Simulation summary

| Crystal | Space group | System | Theory | Remark | Lowest resonant phonon-scattering frequency, sharp or broad, from the scattering phase shifts [THz] |
|---|---|---|---|---|---|
| 4H-silicon carbide | - | Nb-on-C substitution, 4H, C(k) site, q = +2, 1 unpaired e⁻, off-center Nb | r2SCAN + T-matrix | not checked against measurements; the defect's scattering is probably a little low; a charged defect's resonance can depend on the cell's size; leaves out scattering by the defect's spin or reorientation | 4.5 |
| monoclinic gallium oxide | - | As-on-O substitution, 3-fold O site with 2 tetrahedral Ga neighbors, q = +1 | HSE06 (partly with r2SCAN force constants) + T-matrix | not checked against measurements; the defect's scattering is probably a little low; a charged defect's resonance can depend on the cell's size | 2.0 |
| MgO | Fm-3m | Sc on Mg's site, charge +1 | r2SCAN + T-matrix | not checked against measurements; the defect's scattering is probably a little low; a charged defect's resonance can depend on the cell's size | 11 |
| diamond cubic silicon | Fd-3m | substitutional Te impurity, charge-neutral | PBEsol (partly with r2SCAN force constants) + T-matrix | not checked against measurements; rough, as its electronic state depends on the k-points; sensitive to a small gap between the defect's levels | 2.0 |
| ZnInGaO4 | R3m | interstitial Si, ordered model, charge +4 | r2SCAN + T-matrix | not checked against measurements; the defect's scattering is probably a little low; a charged defect's resonance can depend on the cell's size; the real, disordered material conducts heat much less well; rough, as an atom is too loosely held to be harmonic; its structure depends on the supercell's size | 0.80 |